Calculated properties

Task: estimate the r²SCAN result for the (100) surface of ScAg8 in I4/mmm (8.6 Å film).
Answer: surface formation energy 1.1 J m⁻²

Task: estimate the HSE06 result for the (010) surface of La2CoMnO6 in P21/c (8.1 Å film).
Answer: surface formation energy 1.2 J m⁻²

Task: estimate the PBEsol result for Ag₂Al₂SSe₃(100) in C2 (film 16.3 angstroms in thickness).
Answer: surface formation energy 0.8 J m⁻²

Q: What does SevenNet-0 (machine-learned potential) give for Ti₂VSi₆(001) in C222 (film 6.5 angstroms in thickness)?
A: The surface formation energy is 1.5 J m⁻².

Q: What does HSE06 give for half-Heusler MgPdSb(110) in F4̄3m (film 15.5 angstroms in thickness) (remark: doubtful: it includes the strain energy of another functional's geometry)?
A: The surface formation energy is 0.9 J m⁻².

Task: estimate the PBEsol result for NbW(010) in Cmmm (film 9.1 angstroms in thickness).
Answer: surface formation energy 2.9 J m⁻²

Q: What does rSCAN give for Pb₃Sn₂Se₂Te₃(100) in C2/m (film 12.8 angstroms in thickness) (remark: doubtful: it includes the strain energy of another functional's geometry)?
A: The surface formation energy is 0.3 J m⁻².

Task: estimate the optB88-vdW result for a (010)-oriented surface of strontium tungsten oxide (SrWO₄) in Cmc2₁ (film 14.5 angstroms in thickness) (remark: doubtful: it includes the strain energy of another functional's geometry).
Answer: surface formation energy 0.6 J m⁻²

Task: estimate the vdW-DF3-opt2 result for the (001) surface of NaSnF2Cl in P21/m (7.7 Å film) (remark: doubtful: it includes the strain energy of another functional's geometry).
Answer: surface formation energy 0.2 J m⁻²

Task: estimate the PBEsol result for the (110) surface of Co4PtNi in Pmm2 (4.1 Å film).
Answer: surface formation energy 2.2 J m⁻²

Q: What does LDA give for Ti₄MoIr₃(100) in I4/mmm (film 4.4 angstroms in thickness) (remark: doubtful: it includes the strain energy of another functional's geometry)?
A: The surface formation energy is 2.7 J m⁻².

Q: What does rev-vdW-DF2 give for LaCr₂P₂(101) in I4/mmm (film 3.6 angstroms in thickness) (remark: doubtful: it includes the strain energy of another functional's geometry)?
A: The surface formation energy is 1.8 J m⁻².

Task: estimate the GAM result for the (10-10) surface of Ti2ZnN in P63/mmc (12.9 Å film) (remark: doubtful: it includes the strain energy of another functional's geometry).
Answer: surface formation energy 2.2 J m⁻²

Task: estimate the HSE06 result for In₂Al₃As₅(010) in Cm (film 6.2 angstroms in thickness).
Answer: surface formation energy 0.7 J m⁻²

Q: What does HSE06 give for HfZrTa₂Si₂(100) in I4mm (film 7.6 angstroms in thickness) (remark: doubtful: it includes the strain energy of another functional's geometry)?
A: The surface formation energy is 2.7 J m⁻².

Q: What does PBEsol give for L12 Pt₃Sn(311) (film 4.8 angstroms in thickness)?
A: The surface formation energy is 1.6 J m⁻².